compound	space group	case	experiment	functional	remark	result
Ga₃Al₂As₂Sb₃	Cm	neutral Sb antisite on the Al site (next to 4 Sb), 30-atom host supercell, chemical potentials taken from the elemental phases	-	PBE+D3(BJ)	doubtful: it includes the strain energy of another functional's geometry	energy of formation 1.85 eV
bcc In(111)	-	7.7 Å thick	-	DFT-PBEsol	doubtful	D(EF) 0.406 states/eV per atom
W₃Te₅Se	-	two-dimensional crystal	-	HSE06+D3(BJ)-ATM	doubtful: it includes the strain energy of another functional's geometry	mixing energy relative to isostructural WTe₂ and WSe₂ sheets 7.656 meV/atom
HfNI	R-3m	two-dimensional crystal, 1-layer	-	DFT (LDA)	-	CBM depth below vacuum 4.34 eV
AlNbAs2Br2	Pm	sheet, 1 layer	-	PBE+D3(BJ)	-	E_f -0.35 eV per atom
1T-HfSe2	P-3m1	Nb substituting for Hf, 1 in 9	-	DFT-PBE	doubtful: it includes the strain energy of another functional's geometry	substitutional energy 2.18 eV
Ga₂Al₂As₃Sb	R3m	-	-	PET-OMat-S (machine-learned potential)	without LO-TO splitting	maximum zone-center phonon frequency (no LO-TO splitting) 355 cm^-1
Fe₃CoPdNi(010)	Amm2	5.5 Å thick	-	DFT-PBEsol	-	work function 4.80 eV
BeZnSTe	R3m	(11-20) surface, 7.8 Å film	-	DFT-PBE	-	theoretical minimum direct band gap 2.088 eV
FeTeS	Pmn21	-	-	PET-OMat-S (machine-learned potential)	without LO-TO splitting	maximum zone-center phonon frequency (no LO-TO splitting) 328 cm^-1
gamma-CuI	F-43m	neutral I vacancy, I-rich limit, 32-atom supercell	-	DFT-r2SCAN	doubtful	energy of formation 3.24 eV
B₂AlN₃(100)	I-4m2	6.8 Å thick	-	PBE0@PBE	-	CBM depth below vacuum 3.27 eV
Chevrel-phase Mo₆SnS₈	-	neutral interstitial H, 30-atom host supercell, chemical potentials taken from the elemental phases	-	DFT-r2SCAN	doubtful: it includes the strain energy of another functional's geometry	energy of formation 0.40 eV
NiCuAl2	P4/mmm	(110) surface, 8.3 Å film	-	DFT-PBE	-	specific surface energy 1.26 J/m2
NiCu₅(010)	C2/m	3.8 Å thick	-	DFT-PBEsol	doubtful	DOS within ~0.2 eV of EF 0.565 states/eV per atom
Ca₃BN₃(110)	P4/mmm	5.1 Å thick	-	DFT-PBE	-	E_vac − E_VBM 2.91 eV
LaMnSi₂(001)	Cmcm	8.1 Å thick	-	DFT-r2SCAN	-	magnetic moment per atom 0.77 μ_B/atom
Sc₂InN₃(001)	Immm	14.4 Å thick	-	DFT (LDA)	doubtful: it includes the strain energy of another functional's geometry	specific surface energy 2.98 J/m2
fcc La(001)	Fm-3m	20.6 Å thick	-	DFT-PBEsol	-	specific surface energy 0.84 J/m2
SnSi₃O₈	C2	Si-site Al (site 1 of 2), 1 out of 6	-	DFT-HSE06	-	theoretical maximum gap around the Fermi energy 4.629 eV; theoretical energy of the lowest unoccupied state relative to the highest occupied state 0.000 eV; total spin magnetic moment of the cell 1 μ_B; max. atomic spin moment ms 0.159 μ_B
In₂GaAs₂Sb	P3m1	Ga-site Hg, 1 out of 4	-	DFT (LDA)	-	substitutional energy 0.66 eV
In₃As₂Sb	I-4m2	neutral As vacancy, 30-atom host supercell, chemical potentials taken from the elemental phases	-	DFT-r2SCAN	doubtful: it includes the strain energy of another functional's geometry	energy of formation 2.79 eV
RuFe₂	Fmmm	-	-	SevenNet-0 (machine-learned potential)	-	atomic volume 12.0 Å3/atom
Co3Ni3Sn4TeS3	Cm	-	-	DFT-r2SCAN	-	atomic volume 16.5 Å3/atom
SnGe₃SSe₃	Pm	Ge-site Bi (next to 1 S and 2 Se), 1 out of 12	-	DFT-r2SCAN	-	theoretical maximum gap around the Fermi energy 0.773 eV; theoretical energy of the lowest unoccupied state relative to the highest occupied state 0.000 eV
SnZnSe₂	R3m	two-dimensional crystal, 1-layer	-	r²SCAN+D3(BJ)	doubtful	E_vac − E_VBM 6.44 eV
Pt₂GaSb(100)	Pmn2₁	7.6 Å thick	-	WC	-	DOS within ~0.2 eV of EF 0.387 states/eV per atom
Ge₂Sb₂Te₅(010)	Cm	6.0 Å thick	bulk Ge2Sb2Te5 (hexagonal): optical gap 0.5 eV (indirect, r = 2, approximate, Tauc plot)	DFT-PBEsol	-	theoretical VBM–CBM gap 0.52 eV
TaMoN	P4/nmm	-	-	DFT-PBEsol	-	DOS within ~0.4 eV of EF 0.285 states/eV per atom
wurtzite ZnTe	-	-	a = 4.31, c = 7.09 Å (wurtzite, 298 K)	DFT-PBEsol	-	a-axis lattice constant 4.282 angstrom; c lattice constant 7.049 angstrom
RuNi	R-3m	neutral Ni antisite on the Ru site, supercell of 32 atoms	-	DFT-r2SCAN	-	avg. 1NN radial relaxation around the defect (+ outward, − inward) -0.021 angstrom; maximum host-atom displacement 0.038 angstrom
AgInSn(11-20)	P3m1	8.7 Å thick	-	r²SCAN+D3(BJ)	-	work function 4.23 eV